Formula; Space group; Functional; Theoretical energy band gap [eV]
Al2PAs; R3m; PBE+D3(BJ); 1.42